- amorphous Al2O3 on amorphous InGaZnO4, Ga atom (bonded to 3 O at 1.78 to 1.95 Å and 1 N at 1.93 Å; bonded to the added N; 4.1 Å into the amorphous InGaZnO4 from the interface) at an O vacancy with added N (charge +2; spin moment 1 μB; 2.6 Å into the amorphous InGaZnO4 from the interface) in a stack: r2SCAN ΔSCF on HSE06 geometries (remark: atoms' shifts narrowly missed their lab check; one small model of the interface; the mean of any spin-split line; includes a wider rearrangement of the stack; atoms move off their sites) core-level Ga 2p binding-energy shift (relative to the same atom without the defect) 0.11 eV
- gas-phase reaction cyclo[C(CH2CH3)(SiI3)CHCHCHCH] → cyclo[C(CHCH3)CHCHCHCH] + SiHI3: PBE0-D3(BJ) (remark: not checked against measurements) reaction enthalpy at 298 K 130.3 kJ/mol, reaction entropy at 298 K and 1 bar 188 J/(mol K)
- monoclinic (P21/c) Hf0.25Zr0.75O2 with Ba on 6.25% of the cation sites and compensating vacancies on 3.12% of the O sites, stress-free, one quasi-random Zr23Hf7Ba2O62 cell: r2SCAN+rVV10 (remark: not checked against measurements) Hill bulk modulus 153 GPa, Hill shear modulus 88 GPa
- SiClF2(ads) → SiClF(ads) + F(ads) on Si-terminated NbSi2(10-12): RPBE//rev-vdW-DF2 (remark: the top lies below the separated reactants or products) activation barrier from the adsorbed reactant 0.13 eV